DFT results

Q: What does DFT (LDA) give for NiPt (R-3m)?
A: The net magnetization is 0.46 μB per atom.
When NiPt (disordered, Fm-3m) is measured, the saturation moment per atom is 0.25 μB (disordered, vibrating sample magnetometer).

Q: What does GW (G0W0 from PBE) give for KF (Fm-3m)?
A: The theoretical minimum vertical band gap is 10.27 eV.
Experiment gives it a band gap of 10.8 eV.

Q: What does DFT-PBEsol give for RuPt<sub>2</sub>NiGe<sub>4</sub> (Pm) (ε_[010] = -4.5%, uniaxial)?
A: The volume is 15.0 A^3/atom.

Task: estimate the DFT-PBEsol result for Ca<sub>2</sub>WReO<sub>6</sub> (Fm-3m).
Answer: N(E) within ~0.2 eV of E<sub>F</sub> 0.293 states/eV per atom

Q: What does MACE-MPA-0 (machine-learned potential) give for Cs2PdI6 (I4/mmm) (+1% (001) biaxial strain) (remark: without LO-TO splitting)?
A: The highest phonon wavenumber at q = 0 (without LO–TO splitting) is 195 cm-1.

Q: What does DFT (LDA) give for ZrHfN2 (Pmmn) (on the lattice of ZrTiN2)?
A: The N(E) within ~0.2 eV of E<sub>F</sub> is 0.269 states/eV per atom.

Task: estimate the revPBE result for an ultrathin sheet of SnGeTe<sub>2</sub> (biaxially strained in plane by +1%).
Answer: theoretical E<sub>g</sub> 0.84 eV

Q: What does DFT-PBE give for Sc3W3Bi2 (Amm2) (at 2 GPa)?
A: The N(E) within ~0.2 eV of E<sub>F</sub> is 0.937 states/eV per atom.

Q: What does DFT-r2SCAN give for NbP (P-6m2)?
A: The ΔH<sub>f</sub> is -1.11 eV atom⁻¹.

Task: estimate the DFT-PBE result for Ca<sub>3</sub>BPO<sub>3</sub> (P6<sub>3</sub>/mmc).
Answer: ΔH<sub>f</sub> -2.36 eV atom⁻¹

Task: estimate the MACE-MPA-0+D3(BJ) (machine-learned potential) result for SnSi<sub>7</sub>C<sub>8</sub> (Cm) (remark: without LO-TO splitting).
Answer: highest phonon wavenumber at q = 0 (without LO–TO splitting) 861 cm-1

Task: estimate the DFT (LDA) result for NiAg (Pm-3m).
Answer: net magnetization 0.07 μB per atom

Task: estimate the MS2 result for SiGe (Pmna) (applied [100]–[010] shear of +4.5%).
Answer: lowest zone-centre optic mode frequency (negative when imaginary) 77.04 cm-1

Task: estimate the DFT-r2SCAN result for In<sub>3</sub>GaTe<sub>4</sub> (I422) (under biaxial strain of +3% in the (001) plane).
Answer: a 8.723 Å, unit-cell edge length c 7.095 Å, density 5.687 g/cc, average nearest-neighbour interatomic distance 3.011 Å, minimum first-shell distance around Te 2.833 Å and distance from tellurium to the furthest atom in its first coordination sphere 2.833 Å

Task: estimate the DFT-PBEsol result for MnNiF<sub>4</sub> (Cmmm) (remark: doubtful).
Answer: directionally averaged hole effective mass (harmonic mean) 2.836 m_e

Q: What does revPBE give for AlTaO<sub>4</sub> (P-4m2)?
A: The theoretical E<sub>g</sub> is 3.10 eV.

Task: estimate the SevenNet-l3i5 (machine-learned potential) result for PbSnSeTe (R3m).
Answer: ΔH<sub>f</sub> -0.42 eV atom⁻¹

Task: estimate the DFT (LDA) result for FeNiB<sub>2</sub> (I-4m2).
Answer: net magnetization 0.20 μB per atom

Q: What does WC give for In<sub>7</sub>AlAs<sub>8</sub> (Pmm2) (under biaxial strain of +1.5% in the (001) plane)?
A: The E<sub>strained</sub> − E<sub>unstrained</sub> is 2.662 meV atom⁻¹ and the half-trace of the in-plane stress tensor (compression negative) is 1.010 GPa.

Task: estimate the DFT-PBE result for Ag2Au2TeSe (Amm2).
Answer: ΔH<sub>f</sub> 0.00 eV atom⁻¹

Q: What does DFT-PBE give for Mg<sub>2</sub>CrAg<sub>5</sub>C<sub>2</sub> (P4/mbm)?
A: The a is 9.239 Å and the unit-cell edge length c is 3.636 Å.

Q: What does GFN1-xTB (tight binding) give for SnGe (Pm)?
A: The volume is 28.3 A^3/atom.

Task: estimate the PBE+U result for EuIr<sub>4</sub>Al<sub>8</sub> (I4/mmm).
Answer: largest local magnetic moment (spin contribution) 6.670 μ_B

Task: estimate the CHGNet 0.3.0 (machine-learned potential) result for cubic BP (ε_[110] = -2%, uniaxial).
Answer: lowest zone-centre optic mode frequency (negative when imaginary) 526.2 cm-1